Simulation summary

Formula, Space group, System, Method, Calculated bandgap [eV]
monoclinic Ag-Cu compound AgCu3, No. 12, "+2.4% biaxial strain in the (001) plane, other dimensions held", r2SCAN, 0.00
rhombohedral Pt-Ni-Al compound Pt2NiAl3, No. 160, -, rMGGAC, 0.00